Calculated properties

With r2SCAN on r2SCAN+rVV10 geometries, we obtain for a surface O atom (bonded to H and Zr, and to W of the adsorbate; 0.5 Å above the adsorbate-free surface's top heavy atom) beside intact adsorbed WF6 on hydroxylated monoclinic ZrO2(-111) surface (4.5 bridging OH/nm²) (θ = 0.75 nm⁻²) (remark: a bond of the surface opens) a net Bader charge of the oxygen atom in the ground state of -1.23 e and a QTAIM charge of O in the presence of the core hole, including the hole's charge of -0.81 e.
With r2SCAN on r2SCAN+rVV10 geometries, we obtain for an O atom (bonded to C, and to Hf of the surface; O-C 1.19 Å, O-surface Hf 2.32 Å) of intact adsorbed CoCp(CO)2 on clean m-HfO2(-111) (θ = 0.76 nm⁻²) a net Bader charge of the oxygen atom in the ground state of -1.27 e, a QTAIM charge of O in the presence of the core hole, including the hole's charge of -0.77 e and a screening electrons gained by the adsorbate with the core hole (Bader count, which overstates charge transfer) of 0.21.
Calculations on the Ge-La pair (Ge_Al–La_Al) in α-Al2O3 (charge -1, atom: O with 2 Al at 1.79 to 1.90 Å, 1 La at 2.13 Å and 1 Ge at 2.20 Å, 2.1 Å from the defect) with DFT (r2SCAN) yield a net Bader charge on O in the ground state of -1.51 e and a Δq_Bader(O) relative to the pristine bulk of 0.17 e.
With r2SCAN on r2SCAN+rVV10 geometries, we obtain for a surface O atom (bonded to Si, and to Ni of the adsorbate; 0.2 Å below the adsorbate-free surface's top heavy atom) beside the adsorbed product of the step O-Ni(acac)* + N2H4 → O-Ni(NHNH2)* + Hacac (earlier: Ni(acac)2 binds at O-H and loses acac as Hacac) on (101)-oriented α-cristobalite SiO2 with a single-silanol surface concentration of 4.9 × 10¹⁴ cm⁻² (θ = 0.61 nm⁻²) (remark: the product may have lower forms) a net Bader charge of the oxygen atom in the ground state of -1.45 e and a QTAIM charge of O in the presence of the core hole, including the hole's charge of -0.83 e.